Calculated properties

L12 MnPt3 (Pm-3m) / r²SCAN + SOC / spin magnetisation 0.88 T; vs measured: saturation magnetisation 0.8 T (AuCu3 type, 80 K)
PbNiUO6 (No. 149) / r²SCAN+U / distance to the next valence band of its spin 0.02 eV
InTiVCl6 (No. 15) / r²SCAN+U+rVV10 shifted to the HSE06 gap / calculated onset above band gap 0.07 eV / onset of direct absorption at 10 per μm 2.30 eV / direct absorption at 589 nm 0.00 per μm / efficiency of an ideal solar cell 0.5 μm thick by direct absorption 13.3 %
Ta5Cu4Si4 (No. 87) / r2SCAN / unscreened plasma energy of free electrons 2.70 eV / least unscreened plasma energy over polarisations 2.54 eV / lowest plasmon 19.95 eV / sunlight absorbed by an opaque piece 46 % / daylight through a 10 nm film 24 % / width of hyperbolic range 0.00 eV
CaMgAgZn (No. 216) / r2SCAN / colour CIELAB (L*) 93 / colour CIELAB (a*) -4 / colour CIELAB (b*) 15 / colour CIELAB (C*) 15
C16H8Br4I3S12 (No. 2) / r²SCAN+rVV10 / states at Fermi level with spin-orbit coupling 0.12 per eV per atom
Bi3AlO6 (No. 36) / r²SCAN shifted to the HSE06 gap + SOC / refractive index at 589 nm (along a) 2.55 / refractive index at 589 nm (along b) 2.51 / refractive index at 589 nm (along c) 2.53
LiGdSeS (No. 160) / r2SCAN / elastic constant (C11) 101 GPa / elastic constant (C12) 31.4 GPa / elastic constant (C13) 21.3 GPa / elastic constant (C33) 68.0 GPa / elastic constant (C44) 16.2 GPa / elastic constant (C14) -7.7 GPa